Q: What does r2SCAN meta-GGA give for Al3V4Ti2C3 [C2/c] (remark: metallic, and in good metals electrons carry most of the heat)?
A: The Pugh's ratio B/G is 1.35, the longitudinal speed of sound is 8.64 km/s, the v_t is 5.27 km/s, the mean sound velocity v_m is 5.82 km/s, the Debye temperature is 749 K and the glass limit of κ_lat is 2.0 W m⁻¹ K⁻¹.

Task: estimate the r2SCAN meta-GGA result for Mg2Rh5ZnAs2 [P4/mbm].
Answer: ε″ (interband, 0.5 eV) 66, ε″ (interband, 0.75 eV) 50, ε″ (interband, 1 eV) 38, ε″ (interband, 1.25 eV) 26, ε″ (interband, 1.5 eV) 21 and ε″ (interband, 2 eV) 15

Task: estimate the r²SCAN+rVV10 result for C30H44P2PtS2 [P-1].
Answer: mean Pt Bader volume 22.4 Å³, mean C Bader volume 11.1 Å³, mean P Bader volume 9.5 Å³, mean H Bader volume 6.6 Å³ and mean S Bader volume 28.0 Å³

Q: What does r2SCAN meta-GGA give for spurrite Ca5Si2O11C?
A: The electron effective mass in a direction tilted 2 degrees from the c axis is 0.64 m0, the electron effective mass at 2° from the normal to the bc plane is 0.77 m0 and the electron m* (∥ b) is 0.78 m0.

Task: estimate the r2SCAN meta-GGA result for AlCo8Fe4Si3 [R-3m].
Answer: per-atom electron population of the occupied Fe(3d) states 6.6, iron 3d band centre (filled states only, Fermi level at zero) -3.83 eV, per-atom electron population of the occupied Co(3d) states 7.9, cobalt 3d band centre (filled states only, Fermi level at zero) -2.78 eV, per-atom electron population of the occupied Al(3p) states 2.7 and aluminum 3p band centre (filled states only, Fermi level at zero) -4.23 eV

Task: estimate the r²SCAN+U shifted to the HSE06 gap result for YCrTiO6 [Cc].
Answer: refractive index along the c axis at 589 nm 2.40, refractive index at 589 nm normal to the bc plane 2.64 and refractive index n_b at 589 nm 2.74

Q: What does r2SCAN meta-GGA give for CuP3O9 [Cc]?
A: The elastic tensor component C11 is 139 GPa, the elastic tensor component C12 is 49.9 GPa, the elastic tensor component C13 is 24.9 GPa, the elastic tensor component C22 is 159 GPa, the elastic tensor component C23 is 47.0 GPa and the elastic tensor component C33 is 108 GPa.

Q: What does r2SCAN meta-GGA give for NiLaSi3 [Cmmm]?
A: The unscreened free-electron (Drude) plasma energy is 3.64 eV, the lowest bare plasma energy over all polarisations is 2.30 eV, the lowest plasmon frequency is 15.43 eV, the opaque-surface solar absorptance α_sol is 47 %, the light transmittance τ_v of a 10 nm layer is 26 % and the bandwidth of hyperbolic dispersion is 0.00 eV.

Task: estimate the r²SCAN+U result for CrSb3(PO4)6 [R3].
Answer: rigidity modulus 51.4 GPa, E-modulus 125 GPa, negative ratio of transverse to axial strain 0.21, ρ 3.71 g/cm³, modulus of hydrostatic compression 72.4 GPa and elastic anisotropy (universal index) 0.52

Q: What does r2SCAN meta-GGA give for Ta2Ti2C3 [C2/m]?
A: The CIELAB lightness is 76, the CIELAB red-green coordinate a* is 0.00, the CIELAB b* is 4 and the CIELAB chroma C* is 4.

Task: estimate the r2SCAN meta-GGA result for NiCoBaP2 [I-4m2].
Answer: average Bader charge of Ba 1.30 e, average Bader charge of Co 0.26 e, average Bader charge of Ni 0.10 e and average Bader charge of P -0.84 e

Q: What does r2SCAN meta-GGA give for InPd9Cr2 [P4/mmm]?
A: The largest local spin moment inside an integration sphere is 3.40 Bohr magnetons.

Q: What does r²SCAN+rVV10 give for Rb4Tl3AgCl8 [R-3m]?
A: The barycentre of the filled part of the Ag 4d band referenced to the valence band edge E_v is -1.21 eV, the per-atom electron population of the occupied Cl(3p) states is 5.6 and the barycentre of the filled part of the Cl 3p band referenced to the valence band edge E_v is -1.66 eV.

Q: What does r2SCAN meta-GGA give for CuRuZrSc [F-43m]?
A: The elastic tensor component C11 is 189 GPa, the elastic tensor component C12 is 119 GPa and the elastic tensor component C44 is 57.7 GPa.

Q: What does GW (G0W0 from r²SCAN) give for Sc5AgS8 [F-43m]?
A: The calculated minimum direct energy gap is 2.84 eV, the Z factor at the valence band edge is 0.75, the Z factor at the conduction band edge is 0.75, the calculated band gap in the presence of spin-orbit coupling is 2.84 eV and the calculated direct gap E_g,dir with spin-orbit coupling included is 2.84 eV.

Q: What does r2SCAN meta-GGA give for Zn4Au5Cu4 [I4/m]?
A: The rigidity modulus is 30.6 GPa, the E-modulus is 85.5 GPa, the negative ratio of transverse to axial strain is 0.39, the ρ is 13.1 g/cm³, the modulus of hydrostatic compression is 135 GPa and the elastic anisotropy (universal index) is 1.7.

Task: estimate the r2SCAN meta-GGA result for Sn4Sr3BaO12 [Pm].
Answer: energy separation ΔE to the next valence band 0.01 eV

Q: What does r2SCAN meta-GGA give for Zn2CsAsH2 [Cmcm]?
A: The per-atom electron population of the occupied As(4p) states is 4.7, the barycentre of the filled part of the As 4p band referenced to the valence band edge E_v is -1.32 eV, the per-atom electron population of the occupied H(1s) states is 1.5 and the barycentre of the filled part of the H 1s band referenced to the valence band edge E_v is -4.27 eV.

Task: estimate the r²SCAN+rVV10 result for PdCdBr5 [C2/c].
Answer: formation energy from the elements -0.60 eV atom⁻¹

Q: What does r2SCAN meta-GGA give for Au4Pd2Hf [C2/m]?
A: The electronic density of states at the Fermi level N(E_F) is 0.21 per eV per atom.

Task: estimate the r2SCAN meta-GGA result for Mg4Ca5 [I4/mmm].
Answer: reflectance at a wavelength of 450 nm 66 %, reflectance at a wavelength of 550 nm 73 %, reflectance at a wavelength of 633 nm 75 % and reflectance at a wavelength of 650 nm 75 %

Task: estimate the r2SCAN meta-GGA result for Au4ZrSc [P4/mmm].
Answer: electric field gradient V_zz at Sc -0.54 ×10²¹ V/m², (V_xx − V_yy)/V_zz at the Sc site 0.00, Sc NQCC (absolute value) 2.87 MHz, highest NQR transition frequency for Sc 0.615 MHz, electric field gradient V_zz at Zr -3.25 ×10²¹ V/m² and (V_xx − V_yy)/V_zz at the Zr site 0.00

Task: estimate the r2SCAN meta-GGA result for RuLa2N3 [Immm].
Answer: electronic density of states at the Fermi level N(E_F) 0.029 per eV per atom

Task: estimate the r2SCAN meta-GGA result for CoFe2V [F-43m].
Answer: saturation magnetization 1.42 T and spin polarization P at the Fermi energy 56 %

Task: estimate the HSE06 hybrid DFT result for ZrPbK2Te4 [P2/m].
Answer: calculated bandgap energy 0.71 eV

Q: What does r²SCAN+rVV10 shifted to the HSE06 gap give for C30H26Cu3N4O10 [P-1]?
A: The refractive index at 589 nm for light polarized at 45° to b is 1.63, the n(589 nm) at 53° from c is 2.11 and the refractive index n at 28° from [100] (λ = 589 nm) is 2.57.

Q: What does r2SCAN meta-GGA give for TiRh5P [P4/mmm]?
A: The Re(ε) at 633 nm is 6.5 and the absorptive part ε_2 of the complex permittivity for 633 nm light is 26.

Q: What does r2SCAN meta-GGA give for Sn2RuSc6 [P-62m]?
A: The electric field gradient V_zz at Ru is 8.24 ×10²¹ V/m², the (V_xx − V_yy)/V_zz at the Ru site is 0.00, the Ru NQCC (absolute value) is 91.7 MHz, the highest NQR transition frequency for Ru is 27.5 MHz, the electric field gradient V_zz at Sn is 4.68 ×10²¹ V/m² and the (V_xx − V_yy)/V_zz at the Sn site is 0.00.

Q: What does r2SCAN meta-GGA give for ZnRu2Ta [P4/mmm]?
A: The per-atom electron population of the occupied Ta(5d) states is 3.8, the tantalum 5d band centre (filled states only, Fermi level at zero) is -3.18 eV, the per-atom electron population of the occupied Ru(4d) states is 7.5, the ruthenium 4d band centre (filled states only, Fermi level at zero) is -2.39 eV, the per-atom electron population of the occupied Zn(3d) states is 9.9 and the zinc 3d band centre (filled states only, Fermi level at zero) is -6.83 eV.

Q: What does r²SCAN+rVV10 give for Sr2ScBi2 [Ibam]?
A: The convex hull distance ΔE_hull is 62 meV atom⁻¹, the cohesive energy E_c is 3.58 eV atom⁻¹, the ρ is 5.85 g/cm³ and the ΔE_f with SOC is -0.913 eV atom⁻¹.

Task: estimate the r2SCAN meta-GGA result for Ga4V2Hf [I4/mmm].
Answer: rigidity modulus 94.3 GPa, E-modulus 228 GPa, negative ratio of transverse to axial strain 0.21, ρ 8.65 g/cm³, modulus of hydrostatic compression 128 GPa and elastic anisotropy (universal index) 0.36

Task: estimate the r2SCAN meta-GGA result for La2Y3Ag3 [Immm] (remark: metallic, and in good metals electrons carry most of the heat).
Answer: Pugh's ratio B/G 2.99, longitudinal speed of sound 3.36 km/s, v_t 1.62 km/s, mean sound velocity v_m 1.82 km/s, Debye temperature 180 K and glass limit of κ_lat 0.41 W m⁻¹ K⁻¹